DFT results

GaN, Ag(Ga) center, charge -1, spin 1/2, about C3v symmetry, nucleus: N with 3 Ga at 1.88 to 1.90 Å and 1 Ag at 2.20 Å, 3.53 Å from the atom with the most spin, mean of 3 alike
functional: PBEsol on HSE06 geometries
¹⁴N isotropic hyperfine coupling constant: 2.42 MHz
dipolar hyperfine coupling T of ¹⁴N (A∥ = A_iso + 2T): 3.36 MHz
C_Q(¹⁴N): -0.97 MHz
net spin within the atom's Voronoi cell: 0.069 electrons